Computed values

Task: estimate the HSE result for ordered W₀.₅Mo₀.₅S₂ in P6̄m2.
Answer: valence-band Nv*K* at the HSE06 level 1, valence-band DOS effective mass md* from HSE06 0.59 m_e, smallest eigenvalue of the HSE06 hole effective mass tensor 0.51 m_e, HSE06 hole effective mass along the heaviest direction 0.84 m_e, smallest HSE06-calculated vertical energy distance from the hole band to the next band near the VB edge 0.73 eV and assured hole Fermi surface complexity factor (HSE06) 1

Task: estimate the HSE result for Ca₃AsN in Pnma (carriers: both).
Answer: valence-band Nv*K* at the HSE06 level 1, assured hole Fermi surface complexity factor (HSE06) 1, smallest HSE06-calculated vertical energy distance from the hole band to the next band near the VB edge 0.01 eV and HSE06 max(⟨me*⟩, ⟨mh*⟩) 0.47 m_e

Task: estimate the a calculation of masses (PBEsol's bands fitted to HSE06's, with spin-orbit coupling) result for Sr₃SnSeS₃ in Cm (carriers: both).
Answer: valence-band Nv*K* at the HSE06 level 4.7, assured hole Fermi surface complexity factor (HSE06) 4.7 and smallest HSE06-calculated vertical energy distance from the hole band to the next band near the VB edge 2.07 eV

Task: estimate the a calculation of masses (PBEsol's bands fitted to HSE06's, with spin-orbit coupling) result for LiCaSb in P-62m (carriers: both).
Answer: valence-band Nv*K* at the HSE06 level 1, assured hole Fermi surface complexity factor (HSE06) 1 and smallest HSE06-calculated vertical energy distance from the hole band to the next band near the VB edge 0.00 eV